Computed values

With a calculation of effective masses (r2SCAN on HSE06's structure, without spin-orbit coupling), we obtain for diamond-cubic Ge (Fd-3m) an electron DOS mass of 0.05 m0, a density of states effective mass of holes mdh of 0.79 m0, an average hole effective mass of 0.22 m0, a minimum CB to CB+1 separation ΔE_min around the CBM of 2.28 eV, a smallest principal value of the conduction-band effective mass tensor of 0.06 m0 and an electron effective mass in the heaviest direction of 0.06 m0. Measurements on it find a hole mass of 0.28 m_e (298 K) and an electron mass of 0.082 m_e (light electrons (smaller of two masses)).
Calculations on MgHg2Se3 (No. 44) with r2SCAN's bands fitted to HSE06's (with spin-orbit coupling) yield an Eg used (HSE06+SOC) of 0.88 eV.
With BSE on r2SCAN, we obtain for palmierite-type strontium orthovanadate an O K-edge linear dichroism of 1.51 Mb and an energy of the first O K-edge peak below the conduction band minimum (BSE) of 2.9 eV.
Calculations on the (110) surface of K2GeTe4 (P21/c) with r2SCAN yield a specific surface energy of 0.15 J m-2.
Calculations on the (40-1) LaCu2In2 surface (No. 12) with r2SCAN+rVV10 yield a specific surface energy of 1.03 J m-2.
Calculations on ZnAlAsSe (Pmm2) with r2SCAN yield a ρ of 4.48 g/cc and an E_coh per atom of 3.31 eV atom⁻¹.
Calculations on NiV3O8 (P1) with Boltzmann equation in r2SCAN+U (remark: without scattering by spins) yield a r2SCAN+U Boltzmann-transport phonon thermal conductivity anisotropy factor (highest/lowest direction) at room temperature of 1.29, a smallest principal value of the lattice thermal conductivity tensor at room temperature from the Boltzmann transport equation with r²SCAN+U of 4.26 W m⁻¹ K⁻¹ and a r2SCAN+U direction-averaged lattice thermal conductivity κL at room temperature of 4.80 W m⁻¹ K⁻¹.
Calculations on ZnBeSi2N4 (No. 82) with HSE06 yield a computed VBM–CBM gap of 4.79 eV.
Calculations on KAg2SbS4 (No. 121) with r2SCAN+rVV10 yield an IIR of the most intense line of 462 km/mol per formula unit, a volume-normalized sum of all IR mode intensities of 7.84 km/mol per Å³, a strongest IR peak intensity normalized to the sum of all IR intensities of 30 % and a maximum phonon frequency ω_max at the Gamma point (no NAC) of 379 cm-1.
With TASK, we obtain for Al2GeS (I-42d) a computed offset of the lowest direct gap above the band gap from the TASK meta-GGA of 0.36 eV.
With HSE06, we obtain for K2Sr2Si2O7 (No. 162) a computed VBM–CBM gap of 6.07 eV.
Calculations on HgTeSe2 (No. 12) with rev-vdW-DF2 yield a computed VBM–CBM gap of 0.24 eV.
With r2SCAN+rVV10, we obtain for Er3GaTe2 (Immm) a formation enthalpy of -1.27 eV atom⁻¹.
Calculations on double perovskite Ba2MnMoO6 (No. 225) with r2SCAN+U (remark: without scattering by spins) yield an a-axis lattice thermal conductivity κ_lat at room temperature (r2SCAN+U, phonon BTE) of 3.60 W m⁻¹ K⁻¹, a b-axis lattice thermal conductivity κl at room temperature from Boltzmann transport theory at the r²SCAN+U level of 3.60 W m⁻¹ K⁻¹, a c-axis lattice thermal conductivity at room temperature from the Boltzmann transport equation with r2SCAN+U of 3.60 W m⁻¹ K⁻¹, a maximum directional κL at room temperature from the r2SCAN+U phonon Boltzmann transport equation of 3.60 W m⁻¹ K⁻¹ and a κl,avg (300 K, isotopically pure, BTE, r²SCAN+U) of 3.62 W m⁻¹ K⁻¹.
Calculations on Al2TeSe (No. 160) with r2SCAN+rVV10 yield an average volume per atom of 28.1 A^3/atom.
With r2SCAN, we obtain for GaAl2N3 (No. 8) an electronic dielectric constant of 4.56, a lowest optical phonon frequency ω_opt(Γ) of 164 cm-1, a top of the phonon spectrum at Γ with the LO–TO correction applied of 871 cm-1 and an average polar-mode frequency ⟨ω⟩ of 614 cm-1.
Calculations on spinel MnSc2S4 with r2SCAN yield a computed VBM–CBM gap of 1.59 eV.
Calculations on MgZr4N5 (No. 87) with r2SCAN yield a formation enthalpy of -1.83 eV atom⁻¹.
With r2SCAN+rVV10, we obtain for Cd2SiS4 (No. 82) a formation enthalpy of -0.77 eV atom⁻¹.
With r2SCAN, we obtain for Li5TaO5 (C2/m) a formation enthalpy of -2.53 eV atom⁻¹.
With HSE06, we obtain for Cu2In2TeS3 (No. 5) a computed VBM–CBM gap of 1.04 eV.
With r2SCAN, with independent particles, we obtain for ScIrSb (No. 216) an imaginary refractive index k of the film at 365 nm of 2.28 and a n_film(365 nm) of 3.07.
Calculations on the (011) potassium difluorophosphate surface (No. 62) with r2SCAN yield a specific surface energy of 0.19 J m-2.
With r2SCAN, quasi-harmonic to first order, we obtain for Y2NiZn (No. 38) a mean linear thermal expansion coefficient at room temperature from r2SCAN of 11.96 ppm/°C, a mean linear CTE (300–1000 K, r2SCAN) of 12.5 ppm/°C, a r2SCAN Grüneisen parameter γ at room temperature of 1.26 and an isochoric temperature derivative of pressure at room temperature from r2SCAN of 2.38 MPa/K.